At the ωB97M-V//ωB97X-D3(BJ) level, the reactant complex of the gas-phase insertion TiCpCl3 + SiCl2 → Ti(SiCl3)CpCl2 (singlet spin state) (remark: not checked against measurements) shows an enthalpy at 298 K relative to the separated reactants of -30.1 kJ/mol.
According to rev-vdW-DF2//PBE0-D3(BJ), the gas-phase reaction Ru(CH3)Cp(CO)2 → Ru(CH3)Cp(CO) + CO (remark: the same calculation in ωB97M-V missed its lab check) has a reaction enthalpy at 298 K of 224.9 kJ/mol.
According to transition-state theory on r2SCAN+rVV10, bis(ethylcyclopentadienyl)ruthenium adsorbed on a full inhibitor layer of butanethiol (bound by BuSH + OH* → C4H9S* + H2O; 5.7 per nm²), less one molecule per cell, on Co native oxide surface model: wurtzite CoO(0001), 5.7 OH/nm², all bridging (1.40 nm² slab cell, gas phase at 10 Pa) (remark: not checked against measurements; with estimated vibrations) has a log10 of the equilibrium fractional coverage by the intact molecule, ignoring reactions (250 °C) of -9.4.
According to optB88-vdW//r2SCAN+rVV10, the reaction Hf(MeCp)2Me(OMe) → Hf(MeCp)2(OMe)* + Me* (Hf(MeCp)2Me(OMe) = methoxo(methyl)bis(methylcyclopentadienyl)hafnium) at a full inhibitor layer of acetylacetone (enol) (bound by Hacac → C5H7O2* + ½ H2; 2.5 per nm²) on bare Ru(0001) slab (in-plane cell area 1.57 nm²) (remark: not checked against measurements) has a reaction energy (from the separated reactants to the adsorbed products) of -0.72 eV.
According to LC-ωPBE-D3(BJ)/SMD//B3LYP-D4, the cleavage of the Ge–O bond by aqueous F⁻ in the Ge(OH)3-OGe(OH)3 cluster model of GeO2 (explicit solvation by 3 further H2O, 1 mol dm⁻³ etchant, by an associative mechanism) (remark: this method missed its lab check) has a Gibbs energy barrier at 25 °C (largest rise from the reactants or any minimum reached first) of 62.1 kJ/mol and a log10 of the Eyring rate per bond in s⁻¹ (25 °C, 1 mol/L of etchant) of 1.9.
According to PBEsol, wurtzite AlN doped with 33.3% Ga on the cation sites (zero stress, one Al32Ga16N48 SQS supercell, best unconstrained minimum-energy path found for switching 48 f.u.) (remark: not checked against measurements) has a switching barrier of 99.1 meV per formula unit.
According to PBE0-D3(BJ)//ωB97X-D3(BJ), the gas-phase dissociative ionization e⁻ + ZnMe(NEt2) → Zn(NEt2) + CH3⁺ + 2 e⁻ (remark: not checked against measurements) has a thermochemical threshold energy at 0 K of 13.18 eV.
At the r²SCAN level, Ba-doped antipolar orthorhombic Pbca HfO2 with 3.12% Ba on the cation sites and 1.56% charge-compensating O vacancies on the O sites (lattice-matched to the polar phase's (001) plane under -2% biaxial strain, own minimum-energy orientation, cation disorder from a single Hf31BaO63 SQS) (remark: not checked against measurements) shows a shortest edge of the pseudocubic cell of 4.932 Å, a middle edge of the pseudocubic cell of 5.164 Å and a longest edge of the pseudocubic cell of 5.266 Å.
According to PBEsol at r2SCAN's lattice, the N-Sn pair (N_O–Sn_Si) in low quartz (SiO2) (charge 0, C1 symmetry, local vibrational mode: the only one, mainly a stretch of Si-N, in a phonon gap) (remark: its lab check passed, but had no case like this) has a harmonic wavenumber of 914 cm-1.
According to r²SCAN, an O atom (bonded to 4 Zn; 3.63 Å from the defect) at interstitial H (charge -1; as a hydroxyl; nearest metals Zn at 2.4 Å, Zn at 2.5 Å, Zn at 2.5 Å, Zn at 2.6 Å and Zn at 2.7 Å) in amorphous InZnO_x (In/Zn = 1/5) (remark: such values missed their lab check; a learned potential made the glass; metals trap two of the electrons, and in HSE06 such forms are almost never as stable as charge +1; includes a lasting rearrangement of the glass) has a quadrupole coupling C_Q of ¹⁷O of 1.54 MHz and a field-gradient asymmetry η of 0.84.
According to transition-state theory on PBE0-D3(BJ), the gas-phase reaction B(OtBu)3 + H2S → B(OtBu)2(SH) + tBuOH (remark: not checked against measurements; the barrier from the reactants' complex may be much higher) has a log10 of the rate per molecule in s⁻¹ under 100 Pa of the co-reactant (200 °C) of -9.7, a log10 of the rate per molecule in s⁻¹ under 100 Pa of the co-reactant (300 °C) of -7.6 and a log10 of the rate per molecule in s⁻¹ under 100 Pa of the co-reactant (400 °C) of -6.1.
At the LDA level, polar orthorhombic (Pca21) HfO2 with Ti on 9.38% of the cation sites (stress-free, one quasi-random Hf29Ti3O64 cell) (remark: not checked against measurements) shows a mean optical permittivity of 5.39.
At the optB88-vdW//rev-vdW-DF2 level, C6H6 adsorbed on Si-terminated tetragonal MoSi2(112) (remark: the same calculation in rev-vdW-DF2 missed its lab check) shows an adsorption energy (negative if bound) of -0.87 eV and a formation energy (against CH4(g) and H2(g)) of 5.41 eV.
According to r²SCAN, the F-vacancy pair (F_O–Vac_O) in ordered Hf0.5Zr0.5O2 (Pc) (polar orthorhombic phase, Hf and Zr in alternate (001) planes, charge +1, on the O site with 2 Hf at 2.12 to 2.24 Å and 2 Zr at 2.15 to 2.26 Å and the O site with 2 Hf at 2.04 to 2.13 Å and 1 Zr at 2.17 Å, atom: O with 2 Hf at 2.11 to 2.15 Å and 2 Zr at 2.18 to 2.23 Å, 2.7 Å from the defect) has a Bader charge of O (ground state) of -1.34 e and a change in the Bader charge of O (from the perfect crystal) of 0.00 e.
At the harmonic transition-state theory on optB88-vdW//rev-vdW-DF2 level, the surface reaction H2O(ads) + Cl(ads) → HCl(ads) + OH(ads) on Al/Rh-terminated RhAl(110) (remark: the same calculation in rev-vdW-DF2 missed its lab check on barriers) shows a log10 of the forward rate constant in s⁻¹ (200 °C, per site at unit coverages) of 4.4, a log10 of the forward rate constant in s⁻¹ (300 °C, per site at unit coverages) of 6.1, a log10 of the forward rate constant in s⁻¹ (400 °C, per site at unit coverages) of 7.2 and a log10 of the backward rate constant in s⁻¹ (300 °C, per site at unit coverages) of 11.4.
According to RPBE//rev-vdW-DF2, surface-bound NH3 on the Ni-terminated (100) plane of delta-phase Ni2Si (unit-cell axes b < a < c) (slab cell with a surface area of 1.05 nm²) (remark: not checked against measurements) has a mean adsorption energy per adsorbate (negative if bound) (6.7 per nm²) of -0.19 eV.